formula  space group  system  method  remark  result
scandium molybdenum oxide (Sc2MoO6)  P4_2/mnm, no. 136  -  GGA-PBEsol  -  ΔEf -2.89 eV per atom
scandium aluminum oxide (Sc3AlO6)  Cmc2_1, no. 36  -  MACE-MPA-0 (machine-learned potential)  -  ΔEf -3.50 eV per atom
CrTe3Se8  P-3m1  -  rev-vdW-DF2  -  mean density of states in a window of roughly ±0.4 eV centred on EF 0.372 states/eV per atom; degree of spin polarisation around EF 49.17 %; modulus of rigidity (Hill average) 18.36 GPa; aggregate Young's modulus Y (VRH) 46.93 GPa; c11 89.70 GPa; c12 28.73 GPa
Bi3AsSe3O4  Amm2, no. 38  -  PBEsol+D3(BJ)  doubtful  reciprocal of the direction-averaged inverse hole effective mass 0.436 m_0
TaMo4Se10  P1  sheet, 2 layers  HSE06+D3(BJ)  -  calculated electronic band gap 0.00 eV
Fr2MgS2  Ibam  neutral Fr vacancy, 30-atom cell  r²SCAN  -  average outward relaxation of the first-neighbor shell around the defect -0.050 Å; maximum host-atom displacement Δr_max 0.420 Å
Ba-Rh-In compound BaRh2In  R-3m, no. 166  (11-20)-oriented surface, slab thickness = 4.6 Å  r²SCAN  -  electron work function 3.66 eV
Co-Pd compound CoPd  P-3m1, no. 164  (10-10)-oriented surface, slab thickness = 9.1 Å  HSE06  -  mean density of states in a window of roughly ±0.2 eV centred on EF 0.357 states/eV per atom; degree of spin polarisation around EF -38.29 %; max. atomic spin moment ms 2.279 μB
Pd-Au-Sn compound Pd2AuSn4  R-3m, no. 166  (10-11)-oriented surface, slab thickness = 3.7 Å  r2SCAN+SOC  -  mean density of states in a window of roughly ±0.2 eV centred on EF 0.657 states/eV per atom
Pd4GaAl3  R3  neutral Al-on-Ga antisite, 32-atom cell, from the pure elements  r²SCAN  -  defect formation energy -0.56 eV
magnesium lead fluoride (Mg2PbF6)  P-31m, no. 162  -  r²SCAN  -  length of lattice vector a 5.253 Å; lattice constant c 5.211 Å
CdI2-type VTe2  -  substitutional Sb impurity at the vanadium site (Sb_{V}), 1/9 substitution  HISS  -  total spin magnetic moment of the cell 11.86 μB; max. atomic spin moment ms 2.026 μB
Sr-In-Bi compound Sr2In3Bi2  C2/m, no. 12  -  rVV10  doubtful: it includes the strain energy of another functional's geometry  ΔEf -0.40 eV per atom
cobalt aluminum silicide (Co2AlSi)  P2_1, no. 4  -  GGA-PBEsol  -  net spin moment 0.22 Bohr magnetons per atom
Cr2GaN MAX phase  -  substitutional Ni impurity at the Cr site (Ni_{Cr}), 1/16 substitution  PBEsol+DMFT  -  largest long-lived d-shell local moment in the paramagnetic state 1.228 μB; instantaneous d-shell moment (maximum over sites) 2.288 μB
Sr-Zn-Ga compound Sr2Zn6Ga3  P-62m, no. 189  (10-10)-oriented surface, slab thickness = 6.7 Å  BEEF-vdW  doubtful: it includes the strain energy of another functional's geometry  surface energy 0.71 J m-2
Ti4Ir3  P-1  neutral Ir vacancy (site 2 of 3), 28-atom cell, Ti-rich  r2SCAN+SOC  doubtful: it includes the strain energy of another functional's geometry  defect formation energy 0.26 eV
Sn5GeSi4  Cm  neutral Ge interstitial, 30-atom cell, from the pure elements  HSE06  doubtful: it includes the strain energy of another functional's geometry  defect formation energy 3.50 eV
CaAg4Bi  F-43m  -  HSE06  -  calculated electronic band gap 0.00 eV
CdHg2STe2  Imm2  (100) surface, 8.9 Å film  PET-OMat-S (machine-learned potential)  -  surface energy 0.13 J m-2
calcium magnesium sulfide (Ca5MgS6)  C2/m, no. 12  -  SevenNet-l3i5 (machine-learned potential)  -  ΔEf -2.01 eV per atom
Sr-Mg-Cu compound SrMgCu2  P6_3/mmc, no. 194  neutral antisite Cu on the Mg sublattice (Cu_{Mg}), calculated in a cell of 32 atoms  GGA-PBEsol  -  mean density of states in a window of roughly ±0.4 eV centred on EF 0.460 states/eV per atom
gold cobalt oxide (AuCoO2)  R-3m, no. 166  neutral vacancy on the O sublattice (V_{O}), 28-atom supercell, elemental reference states  GGA-PBEsol  -  defect formation energy 2.71 eV
Mg2AsPO7  Cm, no. 8  neutral vacancy on the O sublattice (V_{O}) (site 5 of 5), calculated in a cell of 55 atoms  HSE06  -  calculated largest energy gap near the Fermi level 5.319 eV; calculated energy separation between the highest filled and lowest empty states 5.319 eV